Calculations on an O vacancy with added 2 F near the interface of orthorhombic Hf0.5Zr0.5O2(100) on amorphous SiO2 (in o-Hf0.5Zr0.5O2, 0.3 Å away from interface 1) with HISS (remark: one site in one model; the defect moves or rebonds away from this site; not checked against measurements) yield a binding energy (positive if bound) relative to 2 free F atoms (charge +2 before and after) of 5.06 eV, a binding energy (positive if bound) relative to 2 free F atoms (Fermi level at the VBM of orthorhombic Hf0.5Zr0.5O2) of 5.06 eV and a binding energy (positive if bound) relative to 2 free F atoms (Fermi level at mid-gap of orthorhombic Hf0.5Zr0.5O2) of 8.20 eV.